AgBi2RbSn (I4mm)
functional: r2SCAN meta-GGA
average volume per atom: 32.4 A^3/atom

FeMnN2 (I-42d)
functional: GGA-PBEsol
average volume per atom: 9.2 A^3/atom

RuTaO5 (C2)
functional: r²SCAN+rVV10
average volume per atom: 11.1 A^3/atom

B2CoMn (Pmc21)
functional: r2SCAN meta-GGA
average volume per atom: 8.0 A^3/atom

InZrSbO6 (P-1)
functional: r²SCAN+rVV10
average volume per atom: 11.8 A^3/atom

HfO5SnZr (Pnma)
functional: r²SCAN+rVV10
average volume per atom: 13.1 A^3/atom

HfN6Si2Ta2 (R-3m)
functional: r2SCAN meta-GGA
average volume per atom: 10.9 A^3/atom

Co3Fe8O16Zn (R3m)
functional: r²SCAN+U
average volume per atom: 10.8 A^3/atom

AgGaSe3Zn (Cm)
functional: r²SCAN+rVV10
average volume per atom: 23.8 A^3/atom

Cd3P2S2Sn (P-4m2)
functional: r²SCAN+rVV10
average volume per atom: 25.1 A^3/atom

GeInO6Sb (P312)
functional: r2SCAN meta-GGA
average volume per atom: 11.3 A^3/atom

As3Ga2Sb (P3m1)
functional: r²SCAN+rVV10
average volume per atom: 23.6 A^3/atom